Simulation summary

* amorphous InGaZnO4 (cooled at 270 K/ps), O atom (of a hydroxyl; neighbours Ga at 1.87 Å (which has 4 O), In at 2.14 Å (6 O); H at 1.022 Å; 1.02 Å from the defect) at interstitial H (charge +1; as a hydroxyl; nearest metals Ga at 2.3 Å, Zn at 2.5 Å, Zn at 2.7 Å, In at 2.8 Å and In at 3.5 Å): LAK ΔSCF on r2SCAN geometries (remark: a learned potential made the glass; includes a lasting rearrangement of the glass; without the cell's charged background, about 0.2 eV higher per unit of positive charge) O 1s core-level shift (CLS) from the mean O binding energy in the pristine film 1.00 eV